Calculated properties

| Compound | Space group | Case | Method | Remark | Result | experiment |
|---|---|---|---|---|---|---|
| Ti3Cr3S | Cm | (010) face, 3.8 Å thin film | PET-OMat-S (machine-learned potential) | - | surface energy 1.9 J/m² | - |
| Rb2CaHfSe4 | C2/m | - | PBEsol | - | mean electron effective mass 0.47 electron masses | - |
| Ge2NBr | Pmn21 | - | LDA | - | calculated band gap 0.9 eV | - |
| YCo2Ge2 | I4/mmm | Pd_Co defect, 1 in every 10 substituted | PBEsol | - | density of states within about 0.4 eV of the Fermi level 0.740 states/eV per atom | - |
| Na2SeO4 | Fddd | neutral V_Se defect, 28-atom simulation cell | PBEsol | - | net spin moment of the cell 6 μB; largest spin moment on one atom 1.226 μB | - |
| Ni3In2Bi2 | C2/m | (110) surface, 11.9 Å film | PBE | - | surface energy 0.8 J/m² | - |
| SnO | Pmn21 | ε_biaxial = -0.5%, strain plane (010) | revPBE+D3 | - | calculated widest gap near the Fermi level 1.399 eV; calculated gap between filled and empty levels 1.399 eV | unstrained SnO (P4/nmm): band gap 0.7 eV |
| CdMnBr3Cl | - | free-standing 2D crystal | PET-OMat-S (machine-learned potential) | - | energy of mixing from CdMnCl4 and CdMnBr4 as such sheets 0.709 meV/atom | - |
| karrooite (MgTi2O5) | - | - | PBEsol | - | formation energy -3.1 eV per atom | formation enthalpy -3.251 eV/atom (298 K, solution calorimetry) |
| W2S3Se | P-6m2 | Sb substituting for S (site 3 of 3), 1 in 18 | PBE+D3(BJ) | doubtful: the moment doesn't fit the electron count, so bands are partly filled on this k-mesh | net spin moment of the cell 0.578 μB; largest spin moment on one atom 0.080 μB | - |
| PdNiGeSi | Pmn21 | - | PBE | doubtful: it includes the strain energy of another functional's geometry | formation energy -0.3 eV per atom | - |
| polar orthorhombic ZrO2 | - | (100) face, 5.3 Å thin film | PBE0@PBE | - | ionization potential 8.9 eV | - |
| AlB2N2P | Imm2 | neutral P vacancy, 30-atom cell, from the pure elements | PBEsol | - | formation energy -0.9 eV | - |
| Al3P2As | P3m1 | (11-20) face, 9.8 Å thin film | r²SCAN | - | ionization potential 5.8 eV | - |
| CrSiTe3 | R-3 | neutral Si_Te defect, 30-atom cell, chemical potentials of the pure elements | rVV10 | - | formation energy 1.9 eV | - |
| Ti | P6/mmm | (10-10) face, 6.6 Å thin film | PBEsol | - | density of states within about 0.2 eV of the Fermi level 1.828 states/eV per atom | - |